{"compound": "orthorhombic TaWMo", "space_group": "Fmm2", "system": "+3% uniaxial strain along [100]", "method": "DFT (PBE)", "average volume per atom [Å^3/atom]": 16.8}
{"compound": "tetragonal Cd₂HfSnO₆", "space_group": "I4/m", "method": "MACE-MPA-0 (machine-learned potential)", "formation energy from the elements [eV per atom]": -2.04}